Computed values

crystal & case & method & remark & result \\
\hline
Σ5 (210) symmetric tilt grain boundary about the [001] axis in L12 Al3Sc, with Ti substituting for Al & 2.68 at/nm² of solute & r2SCAN & - & minimum Ti-Al distance 2.75 Å; minimum Ti-Sc distance 2.96 Å; increase in normal expansion over the pure, solute-free grain boundary 0.06 Å \\
Ti at the Σ3 (112)[1-10] symmetric tilt grain boundary in fcc Al & substituting for Al, 5.12 solute atoms per nm² & r2SCAN & the solute changed the boundary's structure & minimum Ti-Al distance 2.73 Å; nearest-neighbor Ti-Ti distance (shortest) 2.82 Å; increase in normal expansion over the pure, solute-free grain boundary -0.27 Å \\